| Compound | Case | Method | Remark | Result |
|---|---|---|---|---|
| H-terminated Si(001)-(2×1) under −1.5% biaxial strain | reaction GeH4(g) + H* → GeH3* + H2(g) (exchange with a surface group; the molecule's Ge atom gives one of its own H atoms to the leaving group, and takes the surface's) at a surface Si atom, in-plane supercell area 2.29 nm² | r²SCAN+rVV10 | not checked against measurements | adsorption energy of the reactant before it reacts (negative values mean binding) -0.17 eV; ΔE_rxn from the separated reactants to the separated products -0.30 eV; energy of reaction from isolated reactants to adsorbed products, before any product desorbs -0.32 eV; E_des of the gaseous product 0.02 eV |
| H-covered Si(001)-2×1, with one Ge atom just under the site | reaction SiCl2(g) + H* → SiHCl2* (insertion in a surface bond) at a surface Si atom, 2.36 nm² cell | HSE06-D3(BJ)//r²SCAN+rVV10 | not checked against measurements | adsorption energy of the reactant before it reacts (negative values mean binding) -0.93 eV; ΔE_rxn from the separated reactants to the product -2.15 eV |
| amorphous SiO2 with an areal OH density of 4.1 groups/nm² | reaction O-H* + SiMe3(NMe2) → O-SiMe2(NMe2)* + CH4 (first ligand exchange), in-plane supercell area 1.45 nm² | r²SCAN+rVV10 | not checked against measurements; one patch of a glass that a learned potential made | adsorption energy of the reactant before it reacts (negative values mean binding) -1.09 eV; ΔE_rxn from the separated reactants to the separated products -1.85 eV; reaction energy ΔE, separated reactants → separated products, at the most favorable site found -2.19 eV; energy of reaction from isolated reactants to adsorbed products, before any product desorbs -2.05 eV; E_des of the gaseous product 0.20 eV |